HSE06+D3 gives C8H8Br4 in No. 14 ((001) plane strained biaxially by +2.25%) a calculated E_gap of 4.6 eV.

DFT-PBEsol gives Os4O5 in Cmcm (on the lattice of Fe4O5) a calculated E_gap of 0.0 eV.

hybrid DFT (HSE06) gives Pb4GeS2Se3 in R-3m a calculated E_gap of 0.7 eV.

DFT-PBEsol predicts that Ac2Y4O8IBr in No. 139 (same cell size and shape as Ac2La4O8IBr) has a calculated E_gap of 2.1 eV.

rev-vdW-DF2 gives Sn5S3Se6Te in No. 156 a calculated E_gap of 0.0 eV.

optB88-vdW gives C4H10Se in No. 4 (at p = 2 GPa) a calculated E_gap of 3.3 eV.

WC gives In2HfBr2I4 in No. 12 a calculated E_gap of 1.9 eV.

BEEF-vdW gives Ni3GeTe2 in No. 194 a calculated E_gap of 0.0 eV.

GW (G0W0@r2SCAN) predicts that CdS in P3m1 has a calculated E_gap of 2.0 eV. Measurements on CdS (phase not stated) find a band gap of 2.4 eV (direct, bulk).

DFT-PBEsol gives Ti5Te4 in No. 87 (-2% [110] uniaxial strain) a calculated E_gap of 0.0 eV.

DD-RSH-CAM predicts that C8H12S4 in No. 2 (at p = 0.5 GPa) has a calculated E_gap of 4.3 eV.

DFT (r2SCAN) gives LaAg5 in No. 216 a calculated E_gap of 0.0 eV.

hybrid DFT (HSE06) predicts that Mg7S2Se2Te3 in R3m has a calculated E_gap of 2.3 eV.

hybrid DFT (HSE06) predicts that Bi2InSbTe6 in No. 6 has a calculated E_gap of 0.4 eV.

HSEsol gives an isolated sheet of VCl3 (same cell size and shape as TiCl3) a calculated E_gap of 2.4 eV.

DFT-PBEsol predicts that TiWAlC in No. 187 (-0.5% [1-100] uniaxial strain) has a calculated E_gap of 0.0 eV.

hybrid DFT (HSE06) gives SnGeBi4Se8 in No. 160 a calculated E_gap of 0.8 eV.

CAM-B3LYP gives Zn2HgS2Te in No. 8 a calculated E_gap of 4.0 eV.

hybrid DFT (HSE06) gives SrPt4As6 in No. 15 a calculated E_gap of 0.4 eV.

hybrid DFT (HSE06) gives BaMg2LaCu in No. 123 a calculated E_gap of 0.0 eV.

SCAN+rVV10 gives YTiCl6 in No. 225 a calculated E_gap of 0.0 eV.

r2SCAN-L predicts that AlB2-type MoB2 ((11-20) plane strained biaxially by -1.5%) has a calculated E_gap of 0.0 eV. In experiments on unstrained MoB2 (hexagonal, P6/mmm), the band gap is 0 eV (metallic, no gap).

DD-RSH-CAM predicts that C6H2B2Cl2O4 in P-1 (at 4 GPa) has a calculated E_gap of 5.4 eV.

hybrid DFT (HSE06) predicts that Cd2Sn2PSb3 in No. 5 has a calculated E_gap of 0.3 eV.

DFT-PBEsol predicts that A-type Y2O3 (-1.2% [1-100] uniaxial strain) has a calculated E_gap of 4.1 eV. When unstrained Y2O3 (Ia-3) is measured, the band gap is 5.6 eV (approximate value).

HSE06+D3 gives C16H11N3 in No. 2 (at p = 3 GPa) a calculated E_gap of 2.3 eV.

HISS predicts that Ru2Pt7 in No. 162 has a calculated E_gap of 0.0 eV.

hybrid DFT (HSE06) predicts that BiAlCl6 in No. 148 has a calculated E_gap of 4.2 eV.

hybrid DFT (HSE06) predicts that Ba2SH2 in No. 139 has a calculated E_gap of 3.3 eV.

BEEF-vdW predicts that UCoSb in No. 216 (remark: doubtful) has a calculated E_gap of 0.0 eV.

DFT-PBEsol predicts that RbNa2AgO2 in No. 139 (same cell size and shape as CsNa2AgO2) has a calculated E_gap of 1.6 eV.

hybrid DFT (HSE06) predicts that ScHfGa4 in No. 216 has a calculated E_gap of 0.0 eV.